First-principles data

IrSi (iridium monosilicide) [Pnma], V_Ir–Cl complex, Cl coordination: 4 Si + 1 Ir | DFT-r2SCAN | minimum Cl-Si distance 2.25 Å | minimum Cl-Ir distance 2.34 Å | distance from Cl to the nearest ideal Ir lattice site (vacant) 0.74 Å